Computed values

When an O atom (bonded to 1 In, 1 Ga and 1 Zn; 3.57 Å from the defect) at an O vacancy holding one H (charge +1; as H on metal; the missing O was bonded to 2 In and 1 Zn; nearest metals Zn at 1.9 Å, In at 2.1 Å, In at 2.3 Å, Ga at 3.2 Å and Ga at 3.3 Å) in amorphous InGaZnO4 generated with a cooling rate of 270 K/ps is calculated with LAK on r2SCAN geometries (remark: such values missed their lab check; a learned potential made the glass), the ¹⁷O C_Q is 4.74 MHz.